First-principles data

Ca1 O6 Pb1 Ti2 [No. 123] / r2SCAN meta-GGA / formation enthalpy -2.99 eV atom⁻¹
titanium aluminum carbide 312 MAX phase / DFT-LDA (remark: doubtful: it includes the strain energy of another functional's geometry) / formation enthalpy -0.84 eV atom⁻¹
Ca1 I1 Mg1 P1 [No. 160] / PBE+D3 (remark: doubtful: it includes the strain energy of another functional's geometry) / formation enthalpy -1.30 eV atom⁻¹
B1 indium nitride / DFT (PBEsol) / formation enthalpy 0.16 eV atom⁻¹; vs experiment: InN (P63mc): formation enthalpy -4.8 kcal/mol (298 K)
B12 La1 Sn1 [No. 123] / DFT (PBEsol) / formation enthalpy -0.17 eV atom⁻¹
SnO (tin monoxide), freestanding sheet / DFT (PBE) / formation enthalpy -1.23 eV atom⁻¹
Ca4 Nb1 S8 Sb1 [No. 12] / DFT (PBE) / formation enthalpy -1.29 eV atom⁻¹
Ag2 S4 Sn1 Tl2 [No. 72] / MACE-MPA-0 (machine-learned potential) / formation enthalpy -0.31 eV atom⁻¹
Ga7PSb6 [R3m] / DFT (PBE) / formation enthalpy -0.17 eV atom⁻¹
Nb1 S5 Ta1 [No. 31] / RPBE (remark: doubtful: it includes the strain energy of another functional's geometry) / formation enthalpy -0.72 eV atom⁻¹
C7 Nb1 Ta6 [No. 71] / r²SCAN+rVV10 / formation enthalpy -0.75 eV atom⁻¹
LiBiO3 (lithium bismuthate) [No. 12] / MACE-MPA-0 (machine-learned potential) / formation enthalpy -1.33 eV atom⁻¹
cubic strontium titanate / DFT (PBEsol) / formation enthalpy -3.27 eV atom⁻¹; vs experiment: formation enthalpy -398.9 kcal/mol, or -3.46 eV/atom
Cd1 Mg3 O6 Zn2 [No. 156] / r2SCAN meta-GGA / formation enthalpy -2.14 eV atom⁻¹
Ge3 Sn1 Zr4 [No. 156] / SCAN (remark: doubtful: it includes the strain energy of another functional's geometry) / formation enthalpy -0.14 eV atom⁻¹
SnGeO2Se2 [Cmmm] / DFT-LDA / formation enthalpy -0.76 eV atom⁻¹